{"compound": "gaseous InMe2(O2CH)", "system": "name: (formato)dimethylindium", "method": "ωB97M-V//ωB97X-D3(BJ)", "energy of the optimised cation relative to the vertically ionised molecule [eV]": -1.00}
{"compound": "gaseous Ge(OAc)2", "system": "name: bis(acetato)germanium", "method": "ωB97M-V//ωB97X-D3(BJ)", "energy of the optimised cation relative to the vertically ionised molecule [eV]": -0.75}
{"compound": "gaseous GeF4(SMe2)", "system": "name: (dimethyl sulfide)tetrafluorogermanium", "method": "ωB97M-V//ωB97X-D3(BJ)", "change in cation energy upon optimization from the neutral structure to loosely bound fragments [eV]": -1.63}
{"compound": "gaseous TaHCl", "system": "name: chlorohydridotantalum", "method": "ωB97M-V//ωB97X-D3(BJ)", "remark": "a ground state's spin is unsure", "energy of the optimised cation relative to the vertically ionised molecule [eV]": -0.40, "change in anion energy upon geometry optimization from the neutral structure [eV]": -0.16}
{"compound": "gaseous MgClI", "system": "name: chloroiodomagnesium", "method": "ωB97M-V//ωB97X-D3(BJ)", "energy of the optimised cation relative to the vertically ionised molecule [eV]": -0.24, "change in anion energy upon geometry optimization from the neutral structure [eV]": -0.61}
{"compound": "gaseous MoO(acac)2", "system": "name: bis(acetylacetonato)oxomolybdenum", "method": "ωB97M-V//ωB97X-D3(BJ)", "energy of the optimised cation relative to the vertically ionised molecule [eV]": -0.42}
{"compound": "gaseous ZrF4(SMe2)", "system": "name: (dimethyl sulfide)tetrafluorozirconium", "method": "ωB97M-V//ωB97X-D3(BJ)", "change in cation energy upon optimization from the neutral structure to loosely bound fragments [eV]": -1.16}
{"compound": "gaseous GaMe(NHtBu)", "system": "name: (tert-butylamido)(methyl)gallium", "method": "ωB97M-V//ωB97X-D3(BJ)", "energy of the optimised cation relative to the vertically ionised molecule [eV]": -1.41, "change in anion energy upon geometry optimization from the neutral structure [eV]": -0.43}